formula; symmetry; functional; remark; result; observed
DyAgPb; P63mc; r2SCAN; -; "principal EFG component V_zz at the Ag site 0.85 ×10²¹ V/m²; η_Q(Ag) 0.00; principal EFG component V_zz at the Pb site 12.3 ×10²¹ V/m²; η_Q(Pb) 0.00"; -
WCrCo2; P4/mmm, #123; r2SCAN; -; absolute local spin moment on Cr including SOC 1.48 μ_B; -
AlV2Te4; Fd-3m, #227; r2SCAN+rVV10; -; formation enthalpy -0.6 eV/atom; -
NiCu5Ga2; Pbam, #55; r2SCAN; -; "bare conduction-electron plasma energy E_p 6.51 eV; smallest principal Drude plasma energy ħω_p 6.28 eV; lowest plasmon frequency 16.27 eV; plasmonic quality factor −ε_1/ε_2 at 633 nm 0.51; total solar absorptance of an opaque surface 27 %; light transmittance τ_v of a 10 nm layer 27 %"; -
CaHf2Rh3; P4/mmm; r2SCAN; -; "number of electrons in occupied 5d states per Hf atom 2.8; centre of gravity of the occupied Hf 5d states with respect to the Fermi energy -3.27 eV; number of electrons in occupied 4d states per Rh atom 8.4; centre of gravity of the occupied Rh 4d states with respect to the Fermi energy -2.96 eV"; -
CsFeIrO6; P312, #149; r2SCAN+U; -; "average Bader volume of Cs 36.8 Å3; average Bader volume of Fe 7.7 Å3; average Bader volume of Ir 10.3 Å3; average Bader volume of O 15.6 Å3"; -
Hf; P6/mmm, #191; r2SCAN; -; "DOS at the Fermi level (SOC included) 0.67 per eV per atom; atomisation energy per atom including spin-orbit effects 5.99 eV/atom"; Hf (P63/mmc): cohesive energy = 6.44 eV per atom (0 K)
Fe2Ir3Zn; P4/mmm, #123; r2SCAN; -; "number of electrons in occupied 3d states per Fe atom 6.4; centre of gravity of the occupied Fe 3d states with respect to the Fermi energy -4.08 eV; number of electrons in occupied 5d states per Ir atom 8.2; centre of gravity of the occupied Ir 5d states with respect to the Fermi energy -3.16 eV; number of electrons in occupied 3d states per Zn atom 10; centre of gravity of the occupied Zn 3d states with respect to the Fermi energy -7.27 eV"; -
Ag2Al3; Immm, #71; r2SCAN; -; formation enthalpy 0.0 eV/atom; -
K3PbIrO6; R-3c, #167; r2SCAN; -; "number of electrons in occupied 3p states per K atom 6.0; DOS-weighted average of E − E_VBM over occupied K 3p states -12.60 eV; number of electrons in occupied 6s states per Pb atom 1.3; DOS-weighted average of E − E_VBM over occupied Pb 6s states -6.94 eV; number of electrons in occupied 6p states per Pb atom 0.9; DOS-weighted average of E − E_VBM over occupied Pb 6p states -3.58 eV"; -
LaCu2Al4Si; Pmm2, #25; r2SCAN; -; (ρλ)_max (worst transport axis) 79.7 ×10⁻¹⁶ Ω m²; -
Sr2Pd6InGe; C2/m, #12; r2SCAN; -; density of states at the Fermi level 0.31 per eV per atom; -
CaLaMgSn; F-43m, #216; r2SCAN; metallic, and in good metals electrons carry most of the heat; "ratio of bulk to shear moduli (K/G) 1.92; longitudinal wave speed c_L 3.88 km/s; speed of sound (transverse waves) 2.15 km/s; average acoustic velocity 2.40 km/s; Debye temp. 231 K; minimum lattice thermal conductivity κ_min 0.48 W/m-K"; -
Ca2RuIr3Si4; P-4m2, #115; r2SCAN; -; formation enthalpy -0.9 eV/atom; -
Sc4ZnGaAl2; R-3m, #166; r2SCAN; -; "plasma energy ħω_p 3.55 eV; rms Fermi velocity ⟨v_F²⟩^(1/2) 4.76 ×10⁵ m/s; ρ_0λ product 20.4 ×10⁻¹⁶ Ω m²; ħω_p,min 3.41 eV; plasma frequency along the direction where it is highest 3.62 eV; ρ × λ (best axis) 19.6 ×10⁻¹⁶ Ω m²"; -
Li2PbRuCl8; P-1, #2; r2SCAN+rVV10; -; separation of the two highest valence bands in the VBM spin channel 0.30 eV; -